Calculated properties

| formula | space group | functional | remark | B/G ratio | compressional wave velocity [km/s] | transverse elastic wave velocity v_t [km/s] | average speed of sound [km/s] | Debye temperature [K] | lower limit of lattice thermal conductivity [W/mK] |
|---|---|---|---|---|---|---|---|---|---|
| CSeZr2 | #160 | DFT (r2SCAN) | metallic, and in good metals electrons carry most of the heat | 1.42 | 6.70 | 4.04 | 4.47 | 523 | 1.3 |
| LaY2ScS4 | P2/m | DFT (r2SCAN) | metallic, and in good metals electrons carry most of the heat | 2.14 | 5.69 | 3.06 | 3.41 | 365 | 0.85 |
| Sc-Mg-Pd-Sn compound ScMgPdSn | #216 | DFT (r2SCAN) | metallic, and in good metals electrons carry most of the heat | 5.47 | 4.09 | 1.57 | 1.78 | 197 | 0.56 |
| Sr-Cu-Ga compound SrCuGa | #198 | DFT (r2SCAN) | metallic, and in good metals electrons carry most of the heat | 2.92 | 3.81 | 1.85 | 2.08 | 216 | 0.51 |
| La-Au-Zn-Al compound La2Au4Zn3Al | #115 | DFT (r2SCAN) | metallic, and in good metals electrons carry most of the heat | 7.01 | 3.34 | 1.16 | 1.32 | 143 | 0.42 |
| BH8LiN2 | #9 | r2SCAN+rVV10 | - | 2.37 | 5.24 | 2.72 | 3.05 | 459 | 1.5 |
| Sr2Au2Al | C2/m | DFT (r2SCAN) | metallic, and in good metals electrons carry most of the heat | 3.07 | 2.84 | 1.35 | 1.52 | 151 | 0.35 |
| sodium lithium copper oxide (NaLi2Cu2O4) | #12 | DFT (r2SCAN) | - | 1.76 | 5.83 | 3.31 | 3.68 | 502 | 1.4 |
| indium chromium fluoride (In2CrF6) | #2 | r2SCAN+U | - | 2.11 | 3.97 | 2.14 | 2.39 | 295 | 0.79 |
| CrCu13Ge3S16 colusite | - | DFT (r2SCAN) | metallic, and in good metals electrons carry most of the heat | 2.30 | 5.35 | 2.81 | 3.14 | 360 | 0.90 |
| EuKPSe4 | #11 | r2SCAN+rVV10 | - | 2.32 | 2.74 | 1.44 | 1.61 | 157 | 0.34 |
| magnesium platinum oxide (MgPtO3) | #161 | DFT (r2SCAN) | - | 2.11 | 6.23 | 3.36 | 3.75 | 509 | 1.5 |
| La-Rh-Cd compound La2Rh2Cd | #127 | DFT (r2SCAN) | metallic, and in good metals electrons carry most of the heat | 3.89 | 3.57 | 1.56 | 1.77 | 184 | 0.46 |
| terbium sulfide (Tb2S3) | #62 | DFT (r2SCAN) | - | 2.08 | 4.74 | 2.57 | 2.86 | 305 | 0.70 |
| C2Hf4PS | #187 | DFT (r2SCAN) | metallic, and in good metals electrons carry most of the heat | 1.37 | 5.77 | 3.51 | 3.88 | 469 | 1.2 |
| tantalum niobium sulfide (Ta4NbS8) | #194 | DFT (r2SCAN) | metallic, and in good metals electrons carry most of the heat | 1.41 | 5.05 | 3.05 | 3.37 | 378 | 0.88 |
| ytterbium manganese arsenide (YbMn2As2) | #164 | DFT (r2SCAN) | - | 1.41 | 4.16 | 2.51 | 2.77 | 301 | 0.68 |
| Bi2La4PSb | #10 | r2SCAN+rVV10 | metallic, and in good metals electrons carry most of the heat | 1.72 | 3.88 | 2.22 | 2.47 | 228 | 0.44 |
| La-Pd-Ag compound La4PdAg3 | #25 | DFT (r2SCAN) | metallic, and in good metals electrons carry most of the heat | 6.01 | 3.02 | 1.11 | 1.27 | 124 | 0.32 |
| AsSc3Te2 | #15 | DFT (r2SCAN) | metallic, and in good metals electrons carry most of the heat | 1.68 | 4.88 | 2.81 | 3.12 | 323 | 0.71 |
| La-In-Bi compound La8In2Bi | #12 | DFT (r2SCAN) | metallic, and in good metals electrons carry most of the heat | 1.95 | 2.98 | 1.64 | 1.83 | 169 | 0.34 |
| CrFO4S | #15 | r2SCAN+U | - | 1.40 | 6.45 | 3.90 | 4.31 | 570 | 1.6 |
| ScHfSnC | P63mc | DFT (r2SCAN) | metallic, and in good metals electrons carry most of the heat | 1.42 | 5.34 | 3.22 | 3.56 | 406 | 0.96 |
| nickel platinum tin oxide (NiPtSnO6) | #102 | r2SCAN+U | - | 2.26 | 5.70 | 3.00 | 3.36 | 449 | 1.3 |
| Ca3AuN | Pm-3m | DFT (r2SCAN) | metallic, and in good metals electrons carry most of the heat | 1.89 | 4.54 | 2.53 | 2.81 | 298 | 0.68 |
| chromium tin fluoride (CrSn2F6) | #2 | r2SCAN+U+rVV10 | - | 1.68 | 2.97 | 1.71 | 1.90 | 227 | 0.57 |
| bismuth palladium sulfide (BiPdS) | #198 | DFT (r2SCAN) | metallic, and in good metals electrons carry most of the heat | 2.79 | 3.86 | 1.90 | 2.14 | 229 | 0.56 |
| La-Ru-Ag-Zn compound La2RuAgZn | #11 | DFT (r2SCAN) | metallic, and in good metals electrons carry most of the heat | 4.39 | 3.00 | 1.25 | 1.42 | 146 | 0.37 |
| iron nickel arsenide (Fe3NiAs4) | #6 | DFT (r2SCAN) | metallic, and in good metals electrons carry most of the heat | 1.30 | 5.11 | 3.15 | 3.47 | 429 | 1.1 |
| gold tin selenide (AuSn3Se2) | #139 | r2SCAN+rVV10 | metallic, and in good metals electrons carry most of the heat | 2.45 | 3.52 | 1.81 | 2.03 | 207 | 0.47 |
| Nb-Mn-Rh compound NbMn4Rh | #216 | DFT (r2SCAN) | metallic, and in good metals electrons carry most of the heat | 1.18 | 5.05 | 3.19 | 3.51 | 433 | 1.1 |
| Zn2FeRh3O8 | R-3m | r2SCAN+U | - | 3.27 | 6.39 | 2.98 | 3.35 | 450 | 1.4 |